With r2SCAN meta-GGA, we obtain for W (space group Im-3m) (in tension along [110], other stresses relaxed) (remark: not checked against measurements; in r2SCAN an instability sets in before the peak) a nominal tensile strain at the stress maximum of 27.5 %.